SbAlPAs (#156); DFT (PBEsol) (remark: without LO-TO splitting); top zone-centre optical mode: 474 cm⁻¹
CsLi3S2 (P-3m1); MS2 (remark: without LO-TO splitting); top zone-centre optical mode: 683 cm⁻¹
hcp Co (P63/mmc), +1.6% biaxial strain in the (0001) plane; MEAM (force field) (remark: without LO-TO splitting); top zone-centre optical mode: 268 cm⁻¹
HfSi5N8 (#82); GFN1-xTB (tight binding) (remark: without LO-TO splitting); top zone-centre optical mode: 855 cm⁻¹